First-principles data

DFT (r2SCAN) run on Na2ZnGeO4 (I-42m) finished: density = 3.96 g/cm³, cohesive energy = 4.18 eV/atom
DFT (PBE) run on LiBa4Sb3O12 (Im-3m) finished: volume = 14 Å³ per atom
DFT (r2SCAN) run on ZrIrAl (P-62m) finished: magnetic moment = 0.0 μB per atom
r2SCAN with spin-orbit coupling run on NaIO3 (R3c) finished: band gap with spin-orbit coupling in r2SCAN = 2.81 eV
r2SCAN+U run on BiNiF6 (R-3) finished: largest atomic moment = 1.65 μB, magnetisation = 0.11 T, size of the spin polarisation at Fermi level = 62 %, lead of parallel spins over the best other order = 25.2 meV per magnetic atom
hybrid DFT (HSE06) run on Cs4Cd2TeSe3 (Cm) finished: calculated least direct gap = 2.93 eV
hybrid DFT (HSE06) run on RbMgAs (P213) finished: calculated band gap = 1.3 eV
DFT (PBE) run on Na2(OH)I (C2/m) finished: magnetic moment = 0.0 μB per atom
DFT (PBE) run on ScMoF6 (P4/mbm) finished: magnetic moment = 0.0 μB per atom
DFT (r2SCAN) run on CsRbAt2 (P4/mmm) finished: formation energy = -1.6 eV per atom
r2SCAN+rVV10 run on CsRbBe2V2O8 (P-3m1) finished: bulk modulus = 52 GPa
r2SCAN+rVV10 run on MgPt(CN)6 (Fm-3m) finished: volume = 21 Å³ per atom